Simulation summary

SevenNet-l3i5 (machine-learned potential) gives Ag3Sb in #25 (-1.6% uniaxial strain along [100]) (remark: doubtful: it relaxed to a cell whose proportions differ from the given one's by over 8%) an E_strained − E_unstrained of 0.206 meV atom⁻¹ and a uniaxial stress (tension positive) of -0.209 GPa. GGA-PBEsol gives InAlAsSb in Ima2 (Cm order) an average volume per atom of 28.5 Å³ per atom. GGA-PBE gives Hf2Pd4Si7V2 in #139 an average volume per atom of 15.1 Å³ per atom. TPSS predicts that BrClLi6O2 in #123 (+2% biaxial strain in the (001) plane) has a calculated electronic band gap of 4.73 eV. DFT-LDA predicts that Al2AsP in #160 has an aggregate shear-wave velocity V_S of 3.752 km s⁻¹ and a Debye temperature Θ_D from the average sound velocity of 449.6 K. GLLB-SC gives C5HfSi4 in #82 a calculated smallest direct gap of 3.236 eV. GGA-PBE predicts that Au2LiSb2 in #139 (at 0.5 GPa) has a unit cell dimension a of 4.594 Å, a mass density of 8.416 g/cm^3, an avg. NN distance r_NN of 2.944 Å, a smallest first-neighbour distance of gold of 2.794 Å, a first-shell Au bond distance (max.) of 2.794 Å and a volume change of -1.178 %. r²SCAN predicts that BaN3Sn in #221 (at 1.5 GPa) (remark: without LO-TO splitting) has a highest-frequency Γ mode without LO–TO splitting of 661 1/cm. HSE06@PBE predicts that InKP2S7 in #5 (-1.5% biaxial strain in the (001) plane) has a calculated electronic band gap of 3.08 eV. PBE+SOC predicts that Br3Cl3Cs2Pb2 in #115 has a hole effective mass (harmonic mean over directions) of 0.109 m_0. r²SCAN gives Ge3N4 in P31c (-2% biaxial strain in the (0001) plane) an electron effective mass of 0.27 m_0. HSE06@PBE predicts that Cd2HgS2Se in #156 has a calculated smallest direct gap of 0.940 eV. HSE predicts that NbO10TaV2 in #6 (+2.4% biaxial strain in the (100) plane) has a calculated smallest direct gap of 3.185 eV. PET-OMat-S (machine-learned potential) predicts that O6Pb2SbV in #25 has an average volume per atom of 13.5 Å³ per atom. GGA-PBE gives C3Si5 in #156 an average DOS within approximately ±0.2 eV of the Fermi level of 0.196 states/eV per atom. MACE-MPA-0 (machine-learned potential) predicts that BaPbNb2O6 in P4/mmm has a lowest zone-center optical phonon frequency (negative if imaginary) of 11.63 1/cm. GGA-PBE predicts that BaCaO6Zr2 in #123 has a formation enthalpy of -3.22 eV atom⁻¹. GGA-PBE gives InN4Sc2Y in #66 a hole effective mass (harmonic mean over directions) of 0.374 m_0. SevenNet-0 (machine-learned potential) predicts that MgO3Zn2 in #156 has an average volume per atom of 12.4 Å³ per atom. MACE-MPA-0 (machine-learned potential) gives B2MnMo2 in #127 (remark: not the ground state) a formation enthalpy of -0.45 eV atom⁻¹. PBE0@PBE gives Al2GaP3 in #156 (-2.4% biaxial strain in the (0001) plane) a calculated electronic band gap of 2.59 eV. rev-vdW-DF2 gives Mo2Te8VW in #25 an average volume per atom of 25.2 Å³ per atom. PET-MAD-S 1.6 (machine-learned potential) predicts that AlN6Sc5 in #12 (remark: without LO-TO splitting) has a highest-frequency Γ mode without LO–TO splitting of 687 1/cm. GGA-PBE predicts that Al5P3As2 in R3m has an average volume per atom of 21.9 Å³ per atom. GGA-PBE gives Co6ErGe4Sn2 in #191 a formation enthalpy of -0.27 eV atom⁻¹. GGA-PBE predicts that HgMgS2 in #156 (+2% uniaxial strain along [0001]) has a mean lateral strain ε_lat of -0.579 %. DFT-LDA predicts that Al2O5Si in #63 (remark: doubtful: it includes the strain energy of another functional's geometry) has a total energy with respect to the Pnma structure of 51.21 meV atom⁻¹. HSE06@PBE predicts that Sr2HfZrO6 in P4/mbm has a calculated electronic band gap of 5.64 eV. PET-OMat-S (machine-learned potential) gives S8SnTi3 in #115 a lowest zone-center optical phonon frequency (negative if imaginary) of -103.9 1/cm. GGA-PBE gives NiSi in Pmmn an average DOS within approximately ±0.2 eV of the Fermi level of 0.288 states/eV per atom, an average v_F of 5.779 10⁵ m/s and a total energy with respect to the P213 structure of -48.88 meV atom⁻¹. RPBE gives IrRu4 in #8 (+3% uniaxial strain along [010]) an average DOS within approximately ±0.2 eV of the Fermi level of 0.799 states/eV per atom. GGA-PBE predicts that RuNi in P4/mmm has a formation enthalpy of 0.16 eV atom⁻¹.